Simulation summary

Task: estimate the LAK result for WMo in Cmmm (-2.4% biaxial strain in the (001) plane).
Answer: V/N 15.8 Å3/atom

Q: What does LDA give for TaAs in I41md?
A: The V/N is 16.8 Å3/atom.

Q: What does PBEsol give for orthorhombic W3MoRu2 in Amm2, #38 (external pressure of 16 GPa)?
A: The V/N is 14.3 Å3/atom.

Q: What does PBEsol give for NaTl-type LiCd in Fd-3m, #227?
A: The V/N is 18.1 Å3/atom.